Calculated properties

At the harmonic transition-state theory on rev-vdW-DF2 level, bond scission in SiBr₂Cl₂* yielding SiBr₂Cl* + Cl* on Si-terminated HfSi(210) (axes chosen so that b < c < a) (remark: this method missed its lab check on barriers; the saddle is mainly another motion than the bond's breaking) shows a log10 k_fwd (s⁻¹) at 200 °C of 9.8, a log10 k_fwd (s⁻¹) at 300 °C of 10.3, a log10 k_fwd (s⁻¹) at 400 °C of 10.6, a log10 of the site-normalized backward rate constant in s⁻¹ at unit coverages, 300 °C of -10.8 and a log10 of the reactive sticking coefficient at 300 °C of -0.2.

According to ωB97X-D3(BJ), the gas-phase reaction MoH2Cp2 + Si(NH2)(OSiH3)3 → MoH(NHSi(OSiH3)3)Cp2 + H2 (second reactant: a molecular model of an amino group on oxide; surface modeled: silicon oxynitride) has a ΔS_r(T = 298 K, P = 1 bar) of -95.1 J/(mol K) and a ΔZPVE from reactants to products of -14.8 kJ mol⁻¹.

At the rev-vdW-DF2//r2SCAN+rVV10 level, the reaction GaCl(g) + H* → GaHCl* (insertion in a surface bond) at a surface Al atom on AlN(0001) surface with hydrogen adatoms (H on three top atoms in four, 1.00 nm² cell) (remark: not checked against measurements; a lower path may exist; other bonds change too) shows an activation barrier relative to the start of the reaction pathway of 2.61 eV, a transition-state energy relative to the separated reactants of 0.23 eV and a reverse activation energy of 2.23 eV.

According to r2SCAN+rVV10, the band of the Si-Cl stretch of Cl bonded to Rh and Si (one mode per cell) at the reacting site before the step SiH2Cl* → SiH2* + Cl* (earlier: SiH2Cl2 dissociates at its bond to Cl) on Rh(111) with no preadsorbed species (1.0 nm² cell) (remark: such values missed their lab check in r2SCAN+rVV10) has a harmonic wavenumber of 368 cm-1 and a harmonic wavenumber after deuteration (H → D) of 354 cm-1.

According to RPBE on r2SCAN+rVV10 geometries, (001)-oriented polar orthorhombic HfO₂ (space group Pca2_1) between short-circuited (110)-oriented molybdenum electrodes (8 cation planes thick, bcc Mo strained to fit the film, abrupt single-domain model, polarization counted from cubic fluorite, with 1/2 O removed for each outermost cation at its top interface, polarized toward the top interface) (remark: not checked against measurements) has an electron barrier shift ΔΦ_e at the upper interface (nonstoichiometric minus stoichiometric) of -1.29 eV.

According to r2SCAN on HSE06 geometries, Sc on Ga's site next to interstitial F in wurtzite GaN in P63mc (charge 0, spin 1/2, about Cs symmetry, nucleus: Ga with 4 N at 1.94 to 1.95 Å, 4.15 Å from the atom with the most spin, mean of 2 alike) (remark: this charge is never the stable one; the isotropic part lacks core polarization; in a test radical the isotropic part was over 25% off the all-electron value) has an isotropic hyperfine parameter a(⁶⁹Ga) of -4.02 MHz and an axial hyperfine coupling constant b of ⁶⁹Ga (with A∥ = a + 2b) of 1.84 MHz.

According to r2SCAN ΔSCF on r2SCAN+rVV10 geometries, an Al atom (bonded to O and 2 C, and to 2 W of the surface) of intact adsorbed AlMe2(OiPr) on bare W(110) (coverage 0.88 per nm²) (remark: its lab check passed, but had no case like this; its calibration, in a metal, may not carry over; at best metastable, as a reacted form is lower) has an Al 2p3/2 core-level binding energy relative to E_F (calibrated against one experimental peak) of 72.70 eV.

According to one-shot HSE06 on r2SCAN+rVV10 orbitals and geometries, an m-Hf₀.₅Zr₀.₅O₂ (1̄11) slab in vacuum (P21/c, 6 cation layers) (Hf and Zr in alternate planes, with 2 H2O taken up on each face, doped with 2 Gd for Hf and 1 O vacancy per 44 Å² cell, dopants in the outermost cation layer at the face with the higher vacuum level before doping) (remark: not checked against measurements; sensitive to the arrangement of H; the k-mesh can miss a band edge; 4f levels left out) has a vacuum level minus VBM at the face whose vacuum level was higher before doping of 5.84 eV, an IE at the face with the lower vacuum level in the undoped film of 7.31 eV, an EA, face with the higher undoped vacuum level of 0.75 eV, an E_A at the face with the lower vacuum level prior to doping of 2.23 eV and a computed E_g (counting any surface states) of 5.1 eV.